Calculated properties

TM gives Cu₄MnNiGe₂S₈ (No. 38) a magnetic moment of 0.37 μ_B/atom.
r2SCAN predicts that Fe₂Co₂Ni₃ (No. 65) has a magnetic moment of 1.62 μ_B/atom.
mTASK predicts that C₄H₁₂CuN₂O₄ (No. 14) (P = 2 GPa) (remark: doubtful: the run may have ended in a false, metastable or unconverged electronic or spin state) has a magnetic moment of 0.04 μ_B/atom.
SCAN+rVV10 gives TaNbRuCo₃ (No. 160) (+2.4% biaxial strain parallel to (112̄0)) a magnetic moment of 0.81 μ_B/atom.
HISS gives VNiSb (No. 194) a magnetic moment of 0.97 μ_B/atom.
r2SCAN gives ScPt₂Ni (No. 139) a magnetic moment of 0.19 μ_B/atom.
HSE06 predicts that Gd2Rh3Al (R-3m) (at 7.5 GPa) has a magnetic moment of 2.37 μ_B/atom.
PBEsol predicts that a 2D slab of CrPS₄ (chromium thiophosphate) has a magnetic moment of 0.50 μ_B/atom.
AM05 gives PtMn (No. 123) (+2% biaxial strain parallel to (100)) a magnetic moment of 0.00 μ_B/atom.
HSE12 predicts that Mn₁₃Fe₃ (No. 38) (+2.4% biaxial strain parallel to (100)) has a magnetic moment of 3.50 μ_B/atom.
PBEsol predicts that Ir8FeCo (Cmmm) has a magnetic moment of 0.32 μ_B/atom.
HSE06 predicts that Nb2MoReSe8 (P3m1) (on the lattice of Nb2MoReS8) (remark: doubtful: the cells may be in different spin or electronic states, so their differences needn't come from the stated change) has a magnetic moment of 0.06 μ_B/atom.